crystal & system & theory & remark & result \\
\hline
bare (100) face of TiN & reaction [C6H5N]H* + MoF6 → [C6H5N]MoF5* + HF at a full inhibitor layer of aniline (bound by aniline → C6H6N* + ½ H2; 4.5 per nm²), less one molecule per cell,, 1.78 nm² cell & r2SCAN+rVV10 & - & reacting H···F separation at the transition state 1.00 Å; reacting Mo···N separation at the transition state 2.04 Å; reacting N···H separation at the transition state 1.52 Å; reacting Mo···F separation at the transition state 2.47 Å \\
a-SiO2 slab with 4.1 surface OH per nm² & reaction O-H* + MoF6 → O-MoF5* + HF at a full inhibitor layer of trimethoxy(propyl)silane (bound by Si(nPr)(OMe)3 + H* → SiC5H13O2* + CH4O; 2.8 per nm²), 1.45 nm² cell & r2SCAN+rVV10 & one patch of a glass that a learned potential made; the slab has a lower form & reacting H···F separation at the transition state 1.10 Å; reacting Mo···O separation at the transition state 2.13 Å; reacting O···H separation at the transition state 1.26 Å; reacting Mo···F separation at the transition state 2.19 Å \\